Simulation summary

1. CoV [No. 221]: DFT (PBEsol) (remark: without LO-TO splitting) highest zone-center phonon 205 cm-1
2. Heusler YAu2In [Fm-3m]: DFT (r2SCAN) (remark: without LO-TO splitting) highest zone-center phonon 147 cm-1